## ordered NbW0.5Mo1.5 (Cmmm), (010) face, 6.7-Å-thick slab
PET-OMAD-S (machine-learned potential) results
surface energy γ: 3.0 J m⁻²

## Ge1 In2 N4 Zn1 (I-42m), (100) face, 9.5-Å-thick slab
HISS results
remark: doubtful: it includes the strain energy of another functional's geometry
surface energy γ: 2.8 J m⁻²

## Y2Fe3Si (P63/mmc), (10-10) surface, 4.4 Å film
PBEsol results
surface energy γ: 1.5 J m⁻²

## neodymium ruthenium germanide (NdRu2Ge2) (I4/mmm), (100) face, 6.3-Å-thick slab
r2SCAN results
surface energy γ: 2.0 J m⁻²

## hafnium tantalum carbide (HfTa2C2) (Immm), (010) face, 8.6-Å-thick slab
PBEsol results
surface energy γ: 2.4 J m⁻²

## intermetallic AgCu2Al4 (I4mm), (100) face, 5.5-Å-thick slab
HSEsol results
remark: doubtful: it includes the strain energy of another functional's geometry
surface energy γ: 1.2 J m⁻²

## intermetallic Ca2LaCu (P4mm), (110) face, 5.1-Å-thick slab
r2SCAN results
surface energy γ: 0.6 J m⁻²

## aluminum vanadium oxide (AlVO4) (C2/m), (001) face, 18.1-Å-thick slab
BEEF-vdW results
remark: doubtful: it includes the strain energy of another functional's geometry
surface energy γ: 0.4 J m⁻²

## intermetallic Rh5NiAl4 (P4/mmm), (110) face, 6.3-Å-thick slab
PBEsol results
surface energy γ: 2.2 J m⁻²

## Ge1 Si2 Ti3 Zr3 (P-62m), (10-10) face, 18.2-Å-thick slab
r2SCAN results
surface energy γ: 2.5 J m⁻²

## PbClBr (Pnma), (001) surface, 13.7 Å film
PET-OMAD-S (machine-learned potential) results
remark: doubtful: the cell, or its vacuum, may be too small for this result
surface energy γ: 0.2 J m⁻²

## yttrium gold selenide (Y6AuSe5) (C2/m), (010) face, 18.2-Å-thick slab
vdW-DF-C09 results
remark: doubtful: it includes the strain energy of another functional's geometry
surface energy γ: 1.2 J m⁻²

## Pb3SSe2 (P21/m), (010) surface, 8.5 Å film
HSE06 results
surface energy γ: 0.2 J m⁻²

## Y2SiS (I41/amd), (110) surface, 9.9 Å film
SevenNet-0 (machine-learned potential) results
surface energy γ: 1.3 J m⁻²

## silver arsenide (AgAs2) (P21/c), (001) face, 11.6-Å-thick slab
PBEsol results
surface energy γ: 0.9 J m⁻²

## lanthanum lutetium oxide (LaLuO3) (P3m1), (11-20) face, 5.6-Å-thick slab
r2SCAN results
surface energy γ: 1.3 J m⁻²